Calculated properties

r2SCAN gives La3Rh6Sb2 in Im-3m a DOS at the Fermi level (SOC included) of 0.45 per eV per atom.